Calculated properties

| compound | space group | system | functional | nearest-neighbour distance of Ta in the bulk, charge state +1 [Å] | net charge on the tantalum atom from Löwdin population analysis, for the bulk defect with total charge +1 [e] |
|---|---|---|---|---|---|
| SiC | No. 186 | tantalum on the silicon sublattice at the Si core of a basal 90° Shockley partial, 4H polytype, Burgers vector 1/3⟨1-100⟩, line along ⟨11-20⟩, glide plane (0001), core structure: glide set, with the single-period reconstruction, one defect per 12.3 Å of line | r²SCAN | 2.02 | 1.27 |